Simulation summary

## ZrHfSi4 (C2/m)
r²SCAN results
theoretical density: 6.421 g/cm³
mean NN distance: 2.557 angstrom
lattice parameter a: 14.75 angstrom
unit cell dimension b: 3.662 angstrom
unit cell dimension c: 7.315 angstrom
angle β between the conventional lattice vectors a and c: 90.01 degrees